Crystal; Symmetry; System; Theory; Remark; Result
Al2O3 on (0001)-oriented Al0.25Ga0.75N; -; "Al atom (bonded to 4 O at 1.78 to 1.88 Å; 2.0 Å from the defect's centre; 4.9 Å into the amorphous Al2O3 from the interface at the Ga face (0001) of Al0.25Ga0.75N) at an O vacancy (charge 0; 3.9 Å into the amorphous Al2O3 from the interface at the N face (000-1) of Al0.25Ga0.75N) in a stack"; HSE06 ΔSCF; "atoms' shifts narrowly missed their lab check; one small model of the interface; the glass has partly ordered; the frozen core made Al's shifts 12% off in test molecules"; core-level Al 2p binding-energy shift (relative to the same atom without the defect) -0.21 eV
α-aluminum oxide; -; Si atom occupying an Al lattice site next to an O self-interstitial, charge +1, atom: Al with 6 O at 1.83 to 2.25 Å, 2.9 Å from the defect; r2SCAN ΔSCF; such values missed their lab check, which had only other elements; "core-level Al 2p binding-energy shift (relative to the perfect crystal) 0.57 eV; initial-state part of the Al 2p shift (relative to the perfect crystal) 0.57 eV; final-state (screening) part of the Al 2p shift (relative to the perfect crystal) 0.00 eV"
orthorhombic Hf0.5Zr0.5O2(100) on amorphous Al2O3; -; "Al atom (bonded to 4 O at 1.76 to 1.83 Å; 3.3 Å from the defect's centre; 3.8 Å into the amorphous Al2O3 from the interface) at interstitial H (charge +1; 1.5 Å into the amorphous Al2O3 from the interface) in a stack"; PBEsol ΔSCF on HSE06 geometries; "atoms' shifts narrowly missed their lab check; one small model of the interface; the alloy is an ordered stand-in; the frozen core made Al's shifts 12% off in test molecules"; "core-level Al 2p binding-energy shift (relative to the same atom without the defect) 0.20 eV; initial-state part of the Al 2p shift (relative to the same atom without the defect) 0.20 eV; final-state (screening) part of the Al 2p shift (relative to the same atom without the defect) 0.00 eV"
amorphous Al2O3 on monolayer WSe2; -; "Al atom (bonded to 4 O at 1.74 to 1.82 Å; 2.2 Å into the amorphous Al2O3 from the interface) in a stack"; HSE06 ΔSCF on HSE06+D3(BJ) geometries; "atoms' shifts narrowly missed their lab check; one small model of the interface; the frozen core made Al's shifts 12% off in test molecules"; core-level Al 2p binding-energy shift (relative to the mean line inside the amorphous Al2O3) -0.12 eV
amorphous Si3N4 with an amorphous Al2O3 overlayer; -; "Al atom (bonded to 4 O at 1.76 to 1.78 Å; 5.1 Å into the amorphous Al2O3 from the interface) in a stack"; HSE06 ΔSCF; "atoms' shifts narrowly missed their lab check; one small model of the interface; the frozen core made Al's shifts 12% off in test molecules"; core-level Al 2p binding-energy shift (relative to the mean line inside the amorphous Al2O3) -0.04 eV
zinc oxide (ZnO); -; Al atom occupying a Zn lattice site next to a Li atom occupying a Zn lattice site, charge 0, atom: Al with 4 O at 1.76 to 1.80 Å, part of the defect; PBEsol ΔSCF on r2SCAN geometries; such values missed their lab check, which had only other elements; core-level Al 2p binding-energy shift (relative to Al on Zn's site at charge +1) -0.51 eV
amorphous ZrO2 on amorphous Al2O3; -; "Al atom (bonded to 3 O at 1.79 to 1.84 Å and 1 Al at 2.62 Å; 1.5 Å from the defect's centre; 4.7 Å into the amorphous Al2O3 from the interface) at an O vacancy (charge 0; 5.2 Å into the amorphous Al2O3 from the interface) in a stack"; PBEsol ΔSCF on HSE06 geometries; "atoms' shifts narrowly missed their lab check; one small model of the interface; the frozen core made Al's shifts 12% off in test molecules"; "core-level Al 2p binding-energy shift (relative to the mean line inside the amorphous Al2O3 without the defect) -1.09 eV; initial-state part of the Al 2p shift (relative to the mean line inside the amorphous Al2O3 without the defect) -0.48 eV; final-state (screening) part of the Al 2p shift (relative to the mean line inside the amorphous Al2O3 without the defect) -0.61 eV"
β-Si3N4; P63/m; Al on Si's site next to interstitial O, charge -1, atom: Al with 4 N at 1.84 to 1.95 Å and 1 O at 1.88 Å, part of the defect; HSE06 ΔSCF on r2SCAN geometries; such values missed their lab check, which had only other elements; core-level Al 2p binding-energy shift (relative to Al on Si's site at charge -1) 0.29 eV
Al2O3 on cation-terminated In0.5Ga0.5As(001); -; "Al atom (bonded to 3 O at 1.79 to 1.86 Å and 1 Al at 2.69 Å; 1.6 Å from the defect's centre; 5.4 Å into the amorphous Al2O3 from the interface) at an O vacancy (charge 0; 5.8 Å into the amorphous Al2O3 from the interface) in a stack"; HSE06 ΔSCF; "atoms' shifts narrowly missed their lab check; one small model of the interface; the alloy is an ordered stand-in; the frozen core made Al's shifts 12% off in test molecules"; core-level Al 2p binding-energy shift (relative to the mean line inside the amorphous Al2O3 without the defect) -1.12 eV
amorphous InGaZnO4 with an amorphous Al2O3 overlayer; -; "Al atom (bonded to 3 O at 1.75 to 1.78 Å and 1 N at 1.83 Å; bonded to the added N; 0.5 Å into the amorphous Al2O3 from the interface) at an O vacancy with added N (charge 0; spin moment 1 μB; 0.6 Å into the amorphous InGaZnO4 from the interface) in a stack"; r2SCAN ΔSCF on HSE06 geometries; "atoms' shifts narrowly missed their lab check; one small model of the interface; the mean of any spin-split line; the frozen core made Al's shifts 12% off in test molecules"; core-level Al 2p binding-energy shift (relative to the mean line inside the amorphous Al2O3 without the defect) -0.46 eV
amorphous SiO2 with an amorphous Al2O3 overlayer; -; "Al atom (bonded to 4 O at 1.73 to 1.80 Å; 2.4 Å from the defect's centre; 0.9 Å into the amorphous Al2O3 from the interface) at interstitial H (charge +1; 0.4 Å into the amorphous Al2O3 from the interface) in a stack"; PBEsol ΔSCF on HSE06 geometries; "atoms' shifts narrowly missed their lab check; one small model of the interface; the frozen core made Al's shifts 12% off in test molecules"; "core-level Al 2p binding-energy shift (relative to the same atom without the defect) 1.41 eV; initial-state part of the Al 2p shift (relative to the same atom without the defect) 1.39 eV; final-state (screening) part of the Al 2p shift (relative to the same atom without the defect) 0.02 eV"
ordered Hf0.5Zr0.5O2; Pc; Al atom occupying a Zr lattice site next to the H interstitial, polar orthorhombic phase, Hf and Zr in alternate (001) planes, charge 0, atom: Al with 6 O at 1.88 to 2.02 Å, part of the defect; HSE06 ΔSCF on r2SCAN geometries; such values missed their lab check, which had only other elements; core-level Al 2p binding-energy shift (relative to Al on Hf's site at charge -1) 0.01 eV
wurtzite AlN; P63mc; Ge on Al's site next to interstitial N, charge 0, atom: Al with 5 N at 1.91 to 2.03 Å, 2.0 Å from the defect; HSE06 ΔSCF on r2SCAN geometries; such values missed their lab check, which had only other elements; core-level Al 2p binding-energy shift (relative to the perfect crystal) 0.11 eV
a-Al2O3/SnO(001) heterostructure; -; "Al atom (bonded to 4 O at 1.85 to 1.98 Å and 1 Sn at 2.66 Å; 0.6 Å into the amorphous Al2O3 from the interface) in a stack"; HSE06 ΔSCF on HSE06+D3(BJ) geometries; "atoms' shifts narrowly missed their lab check; one small model of the interface; the frozen core made Al's shifts 12% off in test molecules"; core-level Al 2p binding-energy shift (relative to the mean line inside the amorphous Al2O3) 0.11 eV
TiN(001)/a-Al2O3/TiN(001) MIM structure with 5.2 added oxygen atoms per nm²; -; "Al atom (bonded to 4 O at 1.75 to 1.92 Å; 2.8 Å from the defect's centre; 3.3 Å into the amorphous Al2O3 from the electrode's outer plane) at an O vacancy (1.9 Å into the amorphous Al2O3 from the electrode's outer plane) in a stack"; r2SCAN ΔSCF; "atoms' shifts narrowly missed their lab check; one small model of the interface; the stack has a lower, rebuilt form; the shift's zero is unsure by a few tenths of an eV; the frozen core made Al's shifts 12% off in test molecules"; core-level Al 2p binding-energy shift (relative to the mean line 3 to 5.5 Å from the metal in the amorphous Al2O3 without the defect) 0.46 eV
Ti3AlC(001)/m-HfO2(001)/Ti3AlC(001) MIM structure; -; "Al atom (bonded to 12 Ti at 2.82 to 3.06 Å; 4.1 Å into the electrode from the electrode's outer plane) in a stack"; r2SCAN ΔSCF; "atoms' shifts narrowly missed their lab check; one small model of the interface; the stack's own moments are left out; the frozen core made Al's shifts 12% off in test molecules"; core-level Al 2p binding-energy shift (relative to the mean line inside the electrode) 0.07 eV
coherently strained Al0.25Ga0.75N on GaN(0001); -; "Al atom (bonded to 4 N at 1.86 to 1.91 Å; 3.8 Å from the defect's centre; 1.6 Å into the Al0.25Ga0.75N from the interface at the Ga face (0001) of GaN) at interstitial H (charge -1; 2.3 Å into the Al0.25Ga0.75N from the interface at the Ga face (0001) of GaN) in a stack"; PBEsol ΔSCF on HSE06 geometries; "atoms' shifts narrowly missed their lab check; one small model of the interface; the alloy is an ordered stand-in; the frozen core made Al's shifts 12% off in test molecules"; "core-level Al 2p binding-energy shift (relative to the mean line inside the Al0.25Ga0.75N without the defect) -0.43 eV; initial-state part of the Al 2p shift (relative to the mean line inside the Al0.25Ga0.75N without the defect) -0.42 eV; final-state (screening) part of the Al 2p shift (relative to the mean line inside the Al0.25Ga0.75N without the defect) -0.01 eV"
monoclinic zirconium dioxide; -; Al atom occupying a Zr lattice site next to an O vacancy defect, charge -1, on the O site with 4 Zr at 2.15 to 2.27 Å, atom: Al with 5 O at 1.85 to 2.01 Å, part of the defect; PBEsol ΔSCF on r2SCAN geometries; such values missed their lab check, which had only other elements; core-level Al 2p binding-energy shift (relative to Al on Zr's site at charge -1) -0.25 eV
monoclinic HfO2; P21/c; Al on Hf's site next to interstitial F, charge -2, on the O site with 3 Hf at 2.04 to 2.14 Å, atom: Al with 5 O at 1.83 to 2.13 Å, part of the defect; HSE06 ΔSCF on r2SCAN geometries; such values missed their lab check, which had only other elements; core-level Al 2p binding-energy shift (relative to Al on Hf's site at charge -1) -0.17 eV
Al2O3-covered, arsenic-terminated GaAs(001); -; "Al atom (bonded to 5 O at 1.86 to 1.94 Å and 1 As at 2.79 Å; 1.8 Å into the amorphous Al2O3 from the interface) in a stack"; HSE06 ΔSCF; "atoms' shifts narrowly missed their lab check; one small model of the interface; the frozen core made Al's shifts 12% off in test molecules"; core-level Al 2p binding-energy shift (relative to the mean line inside the amorphous Al2O3) -0.80 eV
amorphous Al2O3 on amorphous In3GaZn2O8; -; "Al atom (bonded to 5 O at 1.77 to 1.96 Å; 5.3 Å into the amorphous Al2O3 from the interface) in a stack"; HSE06 ΔSCF; "atoms' shifts narrowly missed their lab check; one small model of the interface; the frozen core made Al's shifts 12% off in test molecules"; core-level Al 2p binding-energy shift (relative to the mean line inside the amorphous Al2O3) -0.36 eV
non-crystalline Al2O3 on (001)-oriented In2O3 in the bixbyite structure; -; "Al atom (bonded to 4 O at 1.75 to 1.81 Å; 2.1 Å from the defect's centre; 2.0 Å into the amorphous Al2O3 from the interface) at an O vacancy (charge +2; 1.2 Å into the amorphous Al2O3 from the interface) in a stack"; PBEsol ΔSCF on HSE06 geometries; "atoms' shifts narrowly missed their lab check; one small model of the interface; the frozen core made Al's shifts 12% off in test molecules; not converged with the cell's size"; "core-level Al 2p binding-energy shift (relative to the mean line inside the amorphous Al2O3 without the defect) 0.81 eV; initial-state part of the Al 2p shift (relative to the mean line inside the amorphous Al2O3 without the defect) 0.84 eV"
diamond-cubic Ge; Fd-3m; Al on Ge's site next to interstitial F, at the measured lattice, charge 0, atom: Al with 1 F at 1.74 Å and 3 Ge at 2.41 to 2.42 Å, part of the defect; r2SCAN ΔSCF; "such values missed their lab check, which had only other elements; one k-point can split like atoms by about 0.3 eV"; "core-level Al 2p binding-energy shift (relative to Al on Ge's site at charge -1) 0.92 eV; initial-state part of the Al 2p shift (relative to Al on Ge's site at charge -1) 0.65 eV; final-state (screening) part of the Al 2p shift (relative to Al on Ge's site at charge -1) 0.27 eV"
C; Fd-3m; Al on C's site next to N on C's site, charge 0, atom: Al with 1 N at 1.76 Å and 3 C at 1.76 Å, part of the defect; r2SCAN ΔSCF; such values missed their lab check, which had only other elements; "core-level Al 2p binding-energy shift (relative to Al on C's site at charge -1) 1.81 eV; initial-state part of the Al 2p shift (relative to Al on C's site at charge -1) 1.70 eV; final-state (screening) part of the Al 2p shift (relative to Al on C's site at charge -1) 0.11 eV"